formula  case  method  remark  change in work function on coating [eV]
bare NiAl(110)  ordered monolayer of the phosphonic acid C6H7O3P (R-PO(OH)2 → RPO3* + H2, R = phenyl), 4.33 molecules per nm², 2 per cell  BEEF-vdW on rev-vdW-DF2 geometries  this kind of calculation missed its lab check; such changes were mostly too negative  -2.05